DFT results

Crystal; Space group; Method; Reciprocal of the direction-averaged inverse hole effective mass [mₑ]
InSc3Al2N6; Cm, monoclinic; DFT (LDA); 0.502